[an optimally tuned hybrid (PBE-based, with a spin-orbit correction)] ZrSCl6 (P-1): calculated excess of the least direct gap over the band gap, by the optimally tuned hybrid = 0.14 eV
[an optimally tuned hybrid (PBE-based, with a spin-orbit correction)] TlGaSn2Se6 (P1): calculated excess of the least direct gap over the band gap, by the optimally tuned hybrid = 0.04 eV
[an optimally tuned hybrid (PBE-based, with a spin-orbit correction)] elpasolite Cs2LiLaCl6: calculated excess of the least direct gap over the band gap, by the optimally tuned hybrid = 0.00 eV
[an optimally tuned hybrid (PBE-based, with a spin-orbit correction)] Ba2ZnTeO6 (Fm-3m): calculated excess of the least direct gap over the band gap, by the optimally tuned hybrid = 0.00 eV
[an optimally tuned hybrid (PBE-based, with a spin-orbit correction)] HgTe2O5 (P21): calculated excess of the least direct gap over the band gap, by the optimally tuned hybrid = 0.22 eV
[an optimally tuned hybrid (PBE-based, with a spin-orbit correction)] SrZn2P2 (P-3m1): calculated excess of the least direct gap over the band gap, by the optimally tuned hybrid = 0.25 eV
[an optimally tuned hybrid (PBE-based, with a spin-orbit correction)] alpha-CuGaO2: calculated excess of the least direct gap over the band gap, by the optimally tuned hybrid = 1.35 eV
[an optimally tuned hybrid (PBE-based, with a spin-orbit correction)] Sr3Au2O6 (Pmmm): calculated excess of the least direct gap over the band gap, by the optimally tuned hybrid = 0.00 eV
[an optimally tuned hybrid (PBE-based, with a spin-orbit correction)] CaLa2GeCl4 (P-3m1): calculated excess of the least direct gap over the band gap, by the optimally tuned hybrid = 0.13 eV
[an optimally tuned hybrid (PBE-based, with a spin-orbit correction)] rhombohedral perovskite CsGeI3: calculated excess of the least direct gap over the band gap, by the optimally tuned hybrid = 0.00 eV
[an optimally tuned hybrid (PBE-based, with a spin-orbit correction)] K2CdCl2F2 (I4/mmm): calculated excess of the least direct gap over the band gap, by the optimally tuned hybrid = 0.15 eV
[an optimally tuned hybrid (PBE-based, with a spin-orbit correction)] SrZnSnSe4 (Ama2): calculated excess of the least direct gap over the band gap, by the optimally tuned hybrid = 0.25 eV
[an optimally tuned hybrid (PBE-based, with a spin-orbit correction)] vacancy-ordered double perovskite Cs2ZrCl6: calculated excess of the least direct gap over the band gap, by the optimally tuned hybrid = 0.00 eV